Simulation summary

Q: What does r2SCAN+rVV10 give for the (010) surface of K2NaInSb2 (Cmce) (ending in K over Sb, from the bulk band edges)?
A: The IP is 2.56 eV.

Q: What does r²SCAN give for trigonal dichromium trisulfide(10-10) (Cr₃S₄ termination above Cr₂S₄, from the bulk band edges)?
A: The IP is 6.19 eV.

Q: What does r²SCAN give for skutterudite Co₂Ge₃S₃(10-11) (R-3, #148) (GeS₂ termination above Ge, from the bulk band edges)?
A: The IP is 4.71 eV.

Q: What does r²SCAN give for the (001) surface of GdAl22O34 (P-1) (ending in 2 Al over 8 O, from the bulk band edges)?
A: The IP is 3.15 eV.

Q: What does HSE06 give for a (331)-oriented surface of InWO₄ (indium tungsten oxide) (Cmmm, #65) (O termination above InWO₂, from the bulk band edges)?
A: The IP is 6.44 eV.

Q: What does HSE06 give for a (11-20)-oriented surface of ZnIn₂SnO₆ (zinc indium tin oxide) (R3, #146) (O termination above O, O and ZnIn₂Sn, from the bulk band edges)?
A: The IP is 8.56 eV.

Q: What does r²SCAN give for a (101)-oriented surface of calcium metaborate(I) (half a layer of O termination above BO, O, BO, 2 Ca, BO, O, BO and 2 O, from the bulk band edges)?
A: The IP is 7.31 eV.

Q: What does r²SCAN give for a (10-11)-oriented surface of Sr₄PdO₆ (strontium palladium oxide) (R-3c, #167) (Sr termination above O, from the bulk band edges)?
A: The IP is 4.25 eV.